Simulation summary

DFT-HSE06 run on monoclinic indium gallium aluminum nitride InGaAlN3 (space group Cm, no. 8) finished: computed largest eigenvalue gap in the neighborhood of the Fermi level = 2.060 eV, computed HOMO-LUMO gap = 2.060 eV
r2SCAN+rVV10 run on monoclinic tantalum tungsten sulfide TaWS4 (space group Cm, no. 8), neutral S vacancy (V_S) (site 1 of 4), 36-atom host supercell finished: electronic density of states near the Fermi level (within about 0.4 eV) = 0.409 states/eV per atom
SCAN run on SiP, neutral Si-on-P antisite (site 3 of 3) in a sheet, 36-atom cell, P-rich (remark: doubtful: it includes the strain energy of another functional's geometry) finished: formation enthalpy = 2.18 eV
HSE06@PBE run on Cd6S5Se (space group Cm), Zn substituting for Cd (site 1 of 6), 1 in 18 finished: computed largest eigenvalue gap in the neighborhood of the Fermi level = 2.013 eV, computed HOMO-LUMO gap = 2.013 eV
DFT (LDA) run on Cd2AsP3 (space group C2), Ag substituting for Cd, 1 in 8 (remark: doubtful: it includes the strain energy of another functional's geometry) finished: substitution energy = 0.91 eV
rSCAN run on GeH, nanosheet finished: ionization energy = 5.12 eV
DFT-PBE run on Ga3Al2PAs4 (space group R3m) finished: cell parameter a = 4.027 Å, lattice constant c = 49.30 Å, density = 4.272 g/cm^3, average nearest-neighbor distance = 2.452 Å, shortest interatomic distance = 2.384 Å
SevenNet-l3i5 (machine-learned potential) run on trigonal Ge2Si (space group P3m1, no. 156), As-on-Si substitution (As_Si) (site 1 of 2), biaxial ε_∥ = +4.5% in (0001) ({111} in cubic indices), 1/8 substitution finished: substitution energy = 0.03 eV